an O vacancy with added S near the interface of amorphous HfO2 on amorphous In2O3, 2.4 Å into the amorphous In2O3 from interface 1
functional: HISS
remark: one site in one model; a lower structure may be missing; includes a wider rearrangement of the stack; its depth differs with its charge; not checked against measurements
detachment energy of sulfur as a free atom when the Fermi level lies at the conduction band edge of amorphous In₂O₃: 2.70 eV